- a-SiO2 slab with a surface OH concentration of 4.1 per nm², reaction (O)2Si(OEt)2* + H2O → (O)2Si(OH)(OEt)* + EtOH (co-reactant's ligand exchange; following O-H* + Si(OEt)4 → O-Si(OEt)3* + EtOH and then O-H* + O-Si(OEt)3* → (O)2Si(OEt)2* + EtOH; the grafted Si is bonded to two O of the surface), periodic cell with a 1.45 nm² cross section: HSE06-D3(BJ)//r2SCAN+rVV10 with a ωB97M-V cluster correction (remark: r2SCAN+rVV10 missed its lab check on barriers; one patch of a glass that a learned potential made) Ea (from the adsorbed state) 1.38 eV, energy of the activated complex with the isolated reactants taken as zero 0.91 eV, back-reaction barrier from the surface-bound products 1.31 eV